Computed values

W4Mo5 (I4/mmm) by r²SCAN → E<sub>f</sub> 0.00 eV atom⁻¹
Fe<sub>3</sub>PdP<sub>2</sub> (Pmc2<sub>1</sub>) by r²SCAN → 3d orbital population per Fe atom (occupied states) 6.9, centroid of the occupied Fe 3d PDOS (E<sub>F</sub> = 0) -2.41 eV, 4d orbital population per Pd atom (occupied states) 9.1, centroid of the occupied Pd 4d PDOS (E<sub>F</sub> = 0) -3.83 eV, 3p orbital population per P atom (occupied states) 3.7, centroid of the occupied P 3p PDOS (E<sub>F</sub> = 0) -5.46 eV
Zr<sub>2</sub>Ni<sub>3</sub>IrSi<sub>4</sub> (P-4m2) by r²SCAN → incompressibility 193 GPa
FrLaMnSe<sub>3</sub> (Cmcm) by r2SCAN+rVV10 → energy above hull (E<sub>hull</sub>) 18 meV/atom, theoretical density 5.38 g/cm3, E<sub>form</sub> (SOC) -1.693 eV atom⁻¹
Pd<sub>2</sub>Au<sub>2</sub>In<sub>3</sub> (Cmmm) by r²SCAN → 4d orbital population per Pd atom (occupied states) 9.4, centroid of the occupied Pd 4d PDOS (E<sub>F</sub> = 0) -3.32 eV, 5d orbital population per Au atom (occupied states) 9.7, centroid of the occupied Au 5d PDOS (E<sub>F</sub> = 0) -4.77 eV, 5s orbital population per In atom (occupied states) 1.1, centroid of the occupied In 5s PDOS (E<sub>F</sub> = 0) -6.63 eV
CaPdSi (P2<sub>1</sub>3) by r²SCAN → CIE L* 78, CIELAB a* 0.00, CIELAB b* -2, chroma in the CIE L*a*b* colour space 2
YSc2Zr3N6 (C2/m) by r²SCAN → calculated electronic band gap 0.00 eV
CsRbSiTeS<sub>2</sub> (C2/m) by r2SCAN+rVV10 → b-axis hole mass m<sub>h</sub>,b 0.81 m_e, hole effective mass at 16 degrees from the direction perpendicular to the ab plane 1.1 m_e, hole effective mass at 16° from the a axis 2.3 m_e
Ho(CH<sub>3</sub>ON)<sub>2</sub>(HCO<sub>2</sub>)<sub>3</sub> (C2) by r²SCAN → minimum N–H interatomic distance 1.01 Å, minimum H–C interatomic distance 1.09 Å, minimum C–O interatomic distance 1.25 Å, minimum Ho–O interatomic distance 2.29 Å
CaInF<sub>3</sub> (R3m) by r2SCAN shifted to the HSE06 gap → index of refraction at 589 nm for light polarized perpendicular to the c-axis 1.83, index of refraction for c-polarized light (589 nm) 1.82
Hf<sub>4</sub>MnCuP<sub>2</sub> (Pm) by r²SCAN → 5d orbital population per Hf atom (occupied states) 3.2, centroid of the occupied Hf 5d PDOS (E<sub>F</sub> = 0) -2.31 eV, 3d orbital population per Mn atom (occupied states) 5.7, centroid of the occupied Mn 3d PDOS (E<sub>F</sub> = 0) -2.43 eV, 3d orbital population per Cu atom (occupied states) 9.6, centroid of the occupied Cu 3d PDOS (E<sub>F</sub> = 0) -3.97 eV
Rh2Pt6Zn (P42/mnm) by r²SCAN → N_4d(E<sub>F</sub>) of Rh in states/(eV·Rh atom) 1.68, N_5d(E<sub>F</sub>) of Pt in states/(eV·Pt atom) 0.86, N_3d(E<sub>F</sub>) of Zn in states/(eV·Zn atom) 0.016
AgMn<sub>3</sub>Sn<sub>2</sub>S<sub>8</sub> (R3m) by r²SCAN → cell volume per atom 21.1 A^3/atom
Cs<sub>3</sub>KPo<sub>2</sub>O<sub>6</sub> (P-3m1) by r2SCAN+rVV10 → minimum Po–O interatomic distance 1.96 Å, minimum K–O interatomic distance 2.70 Å, minimum Cs–O interatomic distance 3.04 Å
ordered SnI<sub>1.5</sub>Cl<sub>0.5</sub> (C2/m) by r2SCAN+rVV10 → average Sn Bader charge 1.08 e, average I Bader charge -0.48 e, average Cl Bader charge -0.72 e
Hf<sub>5</sub>Zr (P-62m) by r²SCAN → maximum ρλ over the transport axes 17.4 ×10⁻¹⁶ Ω m²
C<sub>6</sub>H<sub>12</sub>N<sub>2</sub>S<sub>2</sub> (P2<sub>1</sub>/c) by HSE06 → calculated electronic band gap 5.18 eV
Mg<sub>3</sub>P<sub>2</sub> (P4<sub>2</sub>/nmc) by r²SCAN → in-plane (ab) electron effective mass 0.35 m_e, electron effective mass along [001] 0.34 m_e
Ni<sub>3</sub>Pd<sub>2</sub>Pt (P-1) by r²SCAN → cell volume per atom 13.0 A^3/atom
TlLa<sub>2</sub>IO<sub>8</sub> (C2/m) by r²SCAN → 6s orbital population per Tl atom (occupied states) 0.9, occupied Tl 6s band centre relative to the VBM -5.32 eV, 6p orbital population per Tl atom (occupied states) 0.7, occupied Tl 6p band centre relative to the VBM -2.87 eV, 5d orbital population per La atom (occupied states) 1.1, occupied La 5d band centre relative to the VBM -2.89 eV
KCd4Sb3 (R-3m) by r2SCAN+rVV10 → interband part of Im ε(ω) at a photon energy of 0.5 eV 0.77, interband part of Im ε(ω) at a photon energy of 0.75 eV 0.73, interband part of Im ε(ω) at a photon energy of 1 eV 5.0, interband part of Im ε(ω) at a photon energy of 1.25 eV 13, interband part of Im ε(ω) at a photon energy of 1.5 eV 9.9, interband part of Im ε(ω) at a photon energy of 2 eV 7.5
SnCl2·2H2O (P21/c) by r2SCAN+rVV10 → average Bader volume of Sn 25.7 Å^3, average Bader volume of O 16.6 Å^3, average Bader volume of H 1.8 Å^3, average Bader volume of Cl 30.9 Å^3
Li<sub>3</sub>TeI (P2<sub>1</sub>/m) by HSE06 → calculated electronic band gap 3.63 eV
CuInTeS (I2<sub>1</sub>2<sub>1</sub>2<sub>1</sub>) by r2SCAN+rVV10 → average Cu Bader charge 0.39 e, average In Bader charge 1.03 e, average Te Bader charge -0.51 e, average S Bader charge -0.91 e